Simulation summary

crystal  symmetry  system  method  remark  result
Ge  -  P substitutional adjacent to interstitial H, at the measured lattice, charge 0, atom: P with 3 Ge at 2.38 Å, part of the defect  HSE06 ΔSCF on r²SCAN geometries  such values missed their lab check, which had only other elements; one k-point can split like atoms by about 0.3 eV  P 2p binding energy minus that of phosphorus substituting for germanium in charge state +1 -1.04 eV
zinc-blende SiGe  -  P-for-Ge substitution adjacent to interstitial O, an ordered alloy, charge -1, atom: P with 4 Si at 2.28 to 2.39 Å and 1 O at 2.59 Å, part of the defect  PBEsol ΔSCF on r²SCAN geometries  such values missed their lab check, which had only other elements; one k-point can split like atoms by about 0.3 eV; less sure, as charge may have moved towards the hole  P 2p binding energy minus that of phosphorus substituting for germanium in charge state +1 -1.19 eV
zinc-blende GaP  F-43m  interstitial H, charge -1, atom: P with 4 Ga at 2.35 to 2.68 Å, 4.4 Å from the defect  r²SCAN ΔSCF  such values missed their lab check, which had only other elements  P 2p core-level shift relative to the perfect crystal -0.69 eV; P 2p BE shift due to initial-state effects, relative to the perfect lattice -0.64 eV; ΔEB(P 2p) due to final-state effects (vs. the pristine host) -0.05 eV
wurtzite GaN  P63mc  P on N's site next to interstitial F, charge +1, atom: P with 1 F at 1.68 Å and 3 Ga at 2.20 to 2.22 Å, part of the defect  HSE06 ΔSCF on r²SCAN geometries  such values missed their lab check, which had only other elements  P 2p binding energy minus that of phosphorus substituting for gallium in charge state +2 -3.72 eV
alpha-quartz SiO2  P3_221  Ga-for-Si substitution adjacent to a P-for-Si substitution, charge 0, atom: P with 4 O at 1.49 to 1.55 Å, part of the defect  r²SCAN ΔSCF  such values missed their lab check, which had only other elements  P 2p binding energy minus that of phosphorus substituting for silicon in charge state +1 -1.43 eV; initial-state term of ΔEB(P 2p) (reference: P on the Si site, defect charge +1) -1.40 eV; core-hole screening contribution to the P 2p binding-energy shift with respect to substitutional P_Si with charge +1 -0.03 eV
4H-SiC  -  P-for-Si substitution adjacent to interstitial O, 4H polytype, charge -1, on the Si site with 4 C at 1.88 to 1.89 Å, atom: P with 1 O at 1.77 Å and 4 C at 1.88 to 1.92 Å, part of the defect  r²SCAN ΔSCF  such values missed their lab check, which had only other elements  P 2p binding energy minus that of phosphorus substituting for silicon in charge state +1 -0.94 eV; initial-state term of ΔEB(P 2p) (reference: P on the Si site, defect charge +1) -0.84 eV; core-hole screening contribution to the P 2p binding-energy shift with respect to substitutional P_Si with charge +1 -0.10 eV
InP  -  antisite P on the In sublattice, charge +2, atom: P with 4 P at 2.25 Å, part of the defect  PBEsol ΔSCF on r²SCAN geometries  such values missed their lab check, which had only other elements; one k-point can split like atoms by about 0.3 eV; less sure, as charge may have moved towards the hole  P 2p core-level shift relative to the perfect crystal 3.38 eV
2H-MoS2  P6_3/mmc  O-for-S substitution adjacent to a P-for-S substitution, 2H polytype, at the measured lattice, charge -1, atom: P with 3 Mo at 2.44 Å and 1 O at 2.81 Å, part of the defect  HSE06 ΔSCF on r²SCAN geometries  such values missed their lab check, which had only other elements  P 2p binding energy minus that of phosphorus substituting for sulfur in charge state -1 0.01 eV